Computed values

Within r²SCAN+D3(BJ)-ATM, Ca2HgBr6 in C2/m is found to have a mean atomic volume of 31.7 Å^3/atom.

Ir4Pt5 in I4/mmm was studied in GGA-PBEsol, where its mean atomic volume equals 14.6 Å^3/atom.

Within r²SCAN, Cu2GeTeSe2 in Cmc21 is found to have a mean atomic volume of 23.2 Å^3/atom.

Within r²SCAN, Cu2HgSnSe3S in Cm is found to have a mean atomic volume of 23.8 Å^3/atom.